Computed values

Within r²SCAN+rVV10, hexagonal rhenium(0001) on a monoclinic zinc tungstate (010) substrate (remark: this method failed a lab check: work of separation) is found to have a W_sep of 1.39 J/m2.
HfNBr on GaS was studied in r²SCAN+rVV10 with HSE06 band edges (remark: this method failed a lab check: barrier for holes), where its ΔE_v (GaS relative to HfNBr) equals 0.175 eV.
Within r²SCAN, TiSi(111)/Si(001) interface with Zr substituted for Ti (sheet concentration of 1.12×10¹⁴ atoms/cm²) (remark: an idealized interface; this method failed its lab check) is found to have an electron barrier height of 0.37 eV and a p-type Schottky barrier height of 0.41 eV.
Ni(111) on Y2SiO5(001) (X2 oxyorthosilicate structure) was studied in r²SCAN+rVV10, where its interfacial distance equals 2.00 Å.
CsCl-type SmRh(110) on a cubic Sc4C3(110) substrate was studied in r²SCAN+rVV10 (remark: this method failed a lab check: work of separation), where its W_sep equals 2.36 J/m2.
cubic LaMg2(110) on a eulytite-type bismuth germanate (110) substrate was studied in r²SCAN+rVV10, where its d_min (film–substrate) equals 1.94 Å and its dipole potential step across the interface equals -0.13 eV.
a chalcopyrite magnesium germanium phosphide (001)/zinc-blende beryllium telluride (100) junction, coincidence cell 2 was studied in HSE06 (remark: not checked against measurements), where its ΔE_v (MgGeP2 relative to BeTe) equals -0.81 eV and its ΔE_c (MgGeP2 relative to BeTe) equals -1.11 eV.
Within r²SCAN+rVV10, 6H SiC(0001)B on I41/amd CaCrO4(110) is found to have a W_sep of 3.08 J/m2, a d_min (film–substrate) of 1.79 Å and a dipole potential step across the interface of 0.94 eV.
crystalline PtW on amorphous ZrO2 with 7 O/nm² between them was studied in r²SCAN (remark: a learned potential made the glass; this method failed its lab check), where its metal gate effective work function equals 5.282 eV.
Within r²SCAN+rVV10, Fm-3m CaF2(111) on F-43m BP(111)B is found to have a W_sep of 0.22 J/m2, a d_min (film–substrate) of 2.40 Å and a dipole potential step across the interface of -0.44 eV.
Within r²SCAN+rVV10 with dielectric-dependent hybrid r²SCAN band edges, F-43m BeTe(110) on P-4m2 InGaAs2(112) [zincblende (110)] (remark: not checked against measurements) is found to have a ΔE_v (BeTe relative to InGaAs2) of -0.57 eV and a ΔE_c (BeTe relative to InGaAs2) of 1.57 eV.
Fd-3m La2Hf2O7(110) on P-4m2 Si3Ge(112) [diamond structure (110)] was studied in r²SCAN+rVV10 with HSE06 band edges, where its ΔE_v (La2Hf2O7 relative to Si3Ge) equals -3.48 eV and its ΔE_c (La2Hf2O7 relative to Si3Ge) equals 1.60 eV.
a fcc rhodium(110)/C-type lutetium oxide (110) Schottky contact was studied in r²SCAN+rVV10 with HSE06 band edges (remark: this method failed a lab check: a barrier's change between two metals on one substrate), where its E_c − E_F at the interface equals 2.39 eV and its E_F − E_v at the interface equals 3.33 eV.
Within r²SCAN+rVV10, γ-Sr2GeSe4(100) on a cubic ScPtSb(110) substrate is found to have a W_sep of 1.04 J/m2, a d_min (film–substrate) of 2.64 Å and a dipole potential step across the interface of -0.77 eV.
osmium(0001)/lanthanum scandate (010) was studied in r²SCAN+rVV10, where its interfacial distance equals 2.11 Å.
O in place of N at the interface of TiN(111) on GaN(10-10) (0.76×10¹⁴ per cm²) was studied in r²SCAN (remark: the contact is strongly strained; the reference site may not be converged; an idealized interface; this method failed its lab check on Si and Ge), where its E(solute at interface) − E(solute in bulk GaN) equals -2.30 eV and its E(solute at interface) − E(solute in bulk TiN) equals -1.79 eV.
Within r²SCAN+rVV10, cubic zinc sulfide (110) on a tetragonal Ga2AsP(100) [zincblende (110)] substrate, coincidence cell 3 is found to have a W_sep of 0.62 J/m2, a closest approach of atoms across the junction of 2.20 Å and a potential energy step across the interfacial dipole layer of -0.11 eV.
the AgZn/SiGe(110) interface was studied in r²SCAN with HSE06 band edges (remark: this method failed its lab check), where its E_c − E_F at the interface equals 0.84 eV and its E_F − E_v at the interface equals 0.19 eV.
Within r²SCAN+rVV10 with HSE06 band edges, a trigonal tellurium(10-10)/cubic aluminum arsenide (100) junction is found to have a ΔE_v (Te relative to AlAs) of 0.95 eV and a ΔE_c (Te relative to AlAs) of -0.62 eV.
Within r²SCAN+rVV10, cubic HfRu(111) on a hexagonal BaAgP(0001) substrate (remark: this method failed a lab check: work of separation) is found to have a W_sep of 2.15 J/m2.
Within r²SCAN, Zr3Ir on SiGe(001) is found to have an areal energy density of the interface of -0.54 J/m2.
a tetragonal zinc silicon arsenide (110)/orthorhombic indium monosulfide (100) junction was studied in r²SCAN+rVV10 with HSE06 band edges, where its ΔE_v (ZnSiAs2 relative to InS) equals 1.70 eV and its ΔE_c (ZnSiAs2 relative to InS) equals 1.51 eV.
Within r²SCAN+rVV10 with HSE06 band edges, a tetragonal Ta3B2(100)/orthorhombic LaAsTe(001) Schottky contact (remark: this method failed a lab check: a barrier's change between two metals on one substrate) is found to have an E_c − E_F at the interface of -0.14 eV and an E_F − E_v at the interface of 0.59 eV.
Bi(0001) on W-ended W2B(001) (CuAl2 structure) was studied in r²SCAN+rVV10, where its W_sep equals 2.47 J/m2, its work of adhesion W_ad (at most 2γ_metal) equals 0.62 J/m2, its angle of contact equals 0 deg and its interfacial distance equals 2.06 Å.
palladium(111)/tetragonal zirconia-type hafnium oxide (101) was studied in r²SCAN+rVV10 with HSE06 band edges, where its E_c − E_F at the interface equals 3.14 eV.
Within r²SCAN+rVV10 with HSE06 band edges, a pyrochlore gadolinium titanate (110)/cubic gallium arsenide (110) junction (remark: 4f levels left out) is found to have a ΔE_v (Gd2Ti2O7 relative to GaAs) of -3.26 eV and a ΔE_c (Gd2Ti2O7 relative to GaAs) of -0.08 eV.
Within r²SCAN+rVV10, Fm-3m NaF(100) on P-3m1 MgBr2(0001) is found to have a W_sep of 0.20 J/m2, a d_min (film–substrate) of 3.11 Å and a dipole potential step across the interface of -0.21 eV.
N in place of Si at the interface of Y3Si5(0001) on Si(111) (1.3×10¹⁴ per cm²) was studied in r²SCAN (remark: another sort of site lies lower; a lone dopant may differ; an idealized interface; this method failed its lab check), where its interstitial energy in the silicon interior with respect to the main interface site equals 1.76 eV, its total energy with the impurity replacing Si in the interior of Si minus that with it at the main interface site equals 1.81 eV, its energy at the substitutional site in the sixth Si atomic layer relative to the main interface site equals 1.74 eV, its E_rel (substitutional, Si atomic layer 3, main interface site = 0) equals 1.50 eV, its energy on the substitutional site in the first atomic layer of Si relative to the main interface site equals 1.65 eV and its energy of an interstitial at the interface relative to the main interface site equals -1.03 eV.
Within r²SCAN+rVV10 with HSE06 band edges, a cubic indium phosphide (100)/tetragonal AlInAs2(001) [zincblende (100)] junction, coincidence cell 4 (remark: not checked against measurements) is found to have a ΔE_v (InP relative to AlInAs2) of -0.24 eV and a ΔE_c (InP relative to AlInAs2) of -0.25 eV.
a tetragonal Y2BiO2(101)/hexagonal aluminum nitride (11-20) Schottky contact was studied in r²SCAN+rVV10 with HSE06 band edges (remark: this method failed a lab check: a barrier's change between two metals on one substrate), where its E_c − E_F at the interface equals 2.35 eV and its E_F − E_v at the interface equals 3.29 eV.
Fe(110) on Sr-ended SrMoO3(001) (cubic perovskite structure) was studied in r²SCAN+rVV10, where its W_sep equals 1.35 J/m2, its work of adhesion W_ad (at most 2γ_metal) equals 1.35 J/m2, its angle of contact equals 122 deg and its interfacial distance equals 2.30 Å.
Yb on AlGaAs2(110) was studied in r²SCAN with HSE06 band edges (remark: this method failed a lab check: a barrier's change between two contacts on one III–V crystal; this method failed a lab check: a barrier's change between two nitrides or other such compounds on Si or Ge), where its E_c − E_F at the interface equals 0.68 eV and its E_F − E_v at the interface equals 1.06 eV.